First-principles data

formula, space group, theory, E_f [eV per atom]
PtTeO3, P21/m, r2SCAN+rVV10, -0.77